First-principles data

| formula | space group | system | functional | remark | result |
|---|---|---|---|---|---|
| isolated Pd adatom on 2 ML of pseudomorphic Pd on Ru(0001) | - | - | transition-state theory on RPBE with r²SCAN+rVV10's prefactor | not checked against measurements; the added element's arrangement is assumed | jump rate per path along the easiest diffusion direction at 25 °C 5e+10 s⁻¹ |
| the reaction cyclo[CH(SiH)CHCHCHCH]* → cyclo[CH(Si)CHCHCHCH]* + H* on Si-terminated ZrSi2(021) (axes c < a < b) | - | - | rev-vdW-DF2 | this method missed its lab check; the barrier may be too low, as DFT didn't follow the whole path | activation energy from the adsorbed reactant 0.40 eV |
| IGZO (InGaZnO4) | P2/m | Va_O-Va_O associate, ordered-cation model, O site with local environment In×3, Zn×1, mean 2.12 Å, and O site with local environment In×3, Zn×1, mean 2.12 Å, N↑ − N↓ equivalent to 1 μB at q = +1 and 0 μB at q = 0, q = 0 not in its lowest-energy configuration but a metastable one | r²SCAN | one charge is never the lowest (negative U); one charge would lose its carrier to a band; such energies were too low in their lab check | E_abs for electron photoemission to the conduction band from q = 0 (vertical) 0.89 eV; vertical transition energy for radiative hole capture, initial charge state 0 0.91 eV |
| amorphous In-Ga-Zn oxide (In:Ga:Zn = 1:2:1) | - | Ga atom (neighbours O at 1.83, 1.83, 1.84 and 1.86 Å; nearest metal Zn at 3.09 Å; 4.48 Å from the defect) at an O vacancy (charge +1; the missing O was bonded to 3 Ga; nearest metals Ga at 1.8 Å, Ga at 1.8 Å, Ga at 2.4 Å, Ga at 3.3 Å and Zn at 3.4 Å) | HSE06 on r²SCAN geometries | not checked against measurements; a learned potential made the glass; this method's Ga and In couplings were 30 to 70% too small in two measured radicals; the isotropic part lacks core polarization; this form is never the stable one in HSE06 | A_iso(⁶⁹Ga) 19.7 MHz; gallium-69 principal hyperfine value of least magnitude 18.4 MHz; intermediate-magnitude principal value of the ⁶⁹Ga hyperfine tensor 18.5 MHz; ⁶⁹Ga hyperfine principal value (largest in magnitude) 22.2 MHz |
| Zn(C2H5)F(ads) → Zn(C2H5)(ads) + F(ads) on the Ir(111) surface | - | - | harmonic transition-state theory on rev-vdW-DF2 | this method missed its lab check on barriers; no saddle was found on the path | log10 k_f(200 °C) in s⁻¹ 11.0; log10 k_f(300 °C) in s⁻¹ 11.5; log10 k_f(400 °C) in s⁻¹ 11.8; common logarithm of the reaction probability per molecule striking the surface from the gas at 300 °C 0.0 |
| reaction Rh(hfac)(CO)2(g) + CH3CH(CH3)OH(g) → Rh(s) + 1/2 Hhfac(g) + CH3C(CH3)O(g) + CHF3(g) + 1/4 C2H4(g) + 3 CO(g) | - | Hhfac: hexafluoroacetylacetone (enol), hfac: hexafluoroacetylacetonate | ωB97M-V with measured sublimation enthalpies | this method missed its lab check | ΔH_rxn(298 K) 0.81 eV |
| the gas-phase reaction BF3(SMe2) → BF3 + Me2S | - | - | PBE0-D3(BJ) | - | B-L bond length in the reactant (L = leaving ligand, bound through S) 2.148 Å; summed Wiberg-Mayer bond order to the departing ligand 0.56; relaxed force constant of the dissociating bond 47 N/m; sum of Bader atomic charges over the leaving ligand in the reactant 0.19 e; bond snapping energy (electronic, unrelaxed fragments) 125 kJ mol⁻¹ |
| clean (111) surface of copper | - | one impact of a neutral 50 eV Ar atom, incident along the normal, on a line that passes 0.71 Å from Cu at the top and 1.90 Å from Cu at the top, slab at 0 K, at the moment of the greatest force on the projectile | RPBE on r²SCAN geometries | not checked against measurements; one trajectory, not a mean | potential energy V (zero for the slab at rest with the projectile far away) 24.98 eV |
| diffusion of the Ti vacancy along the Σ5 (310)[001] symmetric tilt grain boundary in rock-salt TiN | - | - | r²SCAN | not checked against measurements | energy barrier to migration along [001] 3.01 eV; energy barrier to migration along [1-30] 2.31 eV; lowest activation energy for migration along the boundary minus that in the bulk -1.56 eV; migration barrier in the easiest direction minus the bulk's, plus the segregation energy -1.88 eV |
| amorphous In-Ga-O with In:Ga = 1:1 | - | 14 non-hydroxyl O atoms (those within 4 Å of the defect) at interstitial H (charge -1; as a hydroxyl; nearest metals Ga at 2.4 Å, Ga at 2.5 Å, Ga at 2.5 Å, Ga at 2.8 Å and In at 2.9 Å) | r²SCAN | not checked against measurements; a learned potential made the glass; it may ionize in a larger cell; metals trap two of the electrons, and in HSE06 such forms are almost never as stable as charge +1; includes a lasting rearrangement of the glass; without the cell's charged background, about 0.2 eV higher per unit of positive charge | average defect-induced change in the initial-state O 1s binding energy of the same atoms -0.16 eV |
| aqueous deprotonation C5H8NO4⁻ → C5H7NO4²⁻ + H⁺ | - | ligand, in any protonation state: L-glutamate | r²SCAN-D4/SMD//B3LYP-D4 with no outer waters and a literature proton hydration energy | the same calculation in ωB97M-V/SMD missed its lab check; the method's mean absolute error on like measurements is 3.4 log units | dissociation constant (pKa, 25 °C) 15.7 |
| OH-covered monoclinic HfO2(-111) (2.3 terminal OH nm⁻², 2.3 bridging OH nm⁻²) | - | band of the O-H stretch of hydrogen-bonded OH bonded to two Hf (one mode per cell) at the reacting site before the step O-H* + SiMe3Cl → O-SiMe3* + HCl, simulation cell of 1.3 nm² | rev-vdW-DF2 | - | mean bond distance of the stretching bonds 1.012 Å |